Crystal & Space group & System & experiment & Functional & Remark & Total magnetic moment per atom [Bohr magnetons per atom] \\
\hline
Au3 Mo1 & I4/mmm, #139 & - & - & DFT (r2SCAN) & - & 0.69 \\
Co1 La1 & P63/mmc, #194 & - & - & hybrid DFT (HSE06) & doubtful & 0.27 \\
Ag1 Fe1 Y2 & P4/mmm, #123 & - & - & MVS & - & 0.41 \\
C2 Gd2 Ir3 Rh3 & R-3m, #166 & superlattice with 1/1 periodicity & - & DFT (r2SCAN) & - & 1.40 \\
ZrVTe4 & P-3m1 & 2 + 2 superlattice & - & DFT-LDA & - & 0.20 \\
Cs2 Ni1 Rh1 S4 & P2/m, #10 & superlattice with 1/1 periodicity & - & DFT (r2SCAN) & - & 0.12 \\
Ga1 Gd3 O1 & Pm-3m, #221 & - & - & PBEsol+SOC & - & 4.18 \\
Al1 Na2 Te4 Ti1 & P-3m1, #164 & superlattice with 1/1 periodicity & - & WC & - & 0.12 \\
MnFeCo2Si2 & Pmc21 & 1 + 1 superlattice & - & hybrid DFT (HSE06) & - & 1.22 \\
Co2 Fe1 Ni2 Pt1 & Amm2, #38 & superlattice with 1/1 periodicity & - & DFT (PBEsol) & - & 1.24 \\
Mn2 S1 Se2 & - & two-dimensional (2D) nanosheet & - & DFT-LDA & - & 1.29 \\
Cu1 Mn1 Zn3 Zr1 & R3m, #160 & - & - & hybrid DFT (HSE06) & - & 0.34 \\
Co1 Cr2 Fe4 Ru1 & P-4m2, #115 & superlattice with 1/1 periodicity & - & vdW-DF2 & doubtful: the cells may be in different spin or electronic states, so their differences needn't come from the stated change & 0.14 \\
Cr1 Mn1 S4 & P-3m1, #164 & superlattice with 2/2 periodicity & - & optB88-vdW & - & 0.17 \\
HfVNi2Ge2 & Pmm2 & 1 + 1 superlattice & - & DFT (PBEsol) & - & 0.04 \\
Cl1 Eu1 F1 & P4/nmm, #129 & - & - & mTASK & - & 2.33 \\
Co4PtNi & P6/mmm & - & - & DFT-LDA & - & 1.29 \\
Fe3 Si1 & Pm-3n, #223 & - & Fe3 Si1 (D0_3 (AlFe3 type), Fm-3m): saturation moment per atom = 1.21 μB (6.5 K) & DFT (PBEsol) & - & 1.49 \\
C1 Cr1 Hf1 N1 & Pmma, #51 & superlattice with 2/2 periodicity & - & r2SCAN+rVV10 & - & 0.65 \\
Au1 Ni2 Pd2 & Pmmn, #59 & superlattice with 2/2 periodicity & - & DFT (r2SCAN) & - & 0.43 \\
Ag4 Al2 Mn1 Zn1 & P4/mmm, #123 & - & - & DFT (PBEsol) & - & 0.44 \\
CoNiSi2 & P21/m & 4 + 4 superlattice & - & hybrid DFT (HSE06) & - & 0.15 \\
HfZrFe7 & Cm & 1 + 1 superlattice & - & DFT (PBEsol) & - & 1.45 \\
Bi2 Fe2 N1 Sr2 & C2/m, #12 & - & - & DFT (PBEsol) & not the ground state & 0.15 \\